First-principles data

Pd3Bi2AlI2 (I-4m2), at 4.5 GPa / PBE+D3(BJ) / density of states N(E) averaged over approximately EF ± 0.2 eV 0.339 states/eV per atom
B2 NiGa (Pm-3m) / DFT-PBE / lattice constant a 2.919 Å / ρ 8.570 g/cm3 / mean nearest-neighbour (NN) spacing 2.528 Å; vs experiment: a = 2.896 Å